[DD-r2SCAN] monoclinic HfO2 (P2_1/c), Sr(Hf) center, total magnetic moment 1 μB for q = +1 and 0 μB for q = 0, metastable configuration at q = 0 (remark: such barriers missed their lab check, and real ones can be far lower): electron capture barrier E_b (classical, CCD, initial charge state q = +1) = 2.48 eV
[DFT (r2SCAN)] beta-Si3N4 (P63/m), Sn on Si's site, net spin 0 μB at charge 0 and 1 μB at charge -1 (remark: one charge is never the lowest (negative U); the carrier changes its orbital on the way; such barriers missed their lab check, and real ones can be far lower): classical barrier to hole trapping by the defect in charge state -1, from configuration-coordinate curves = 2.02 eV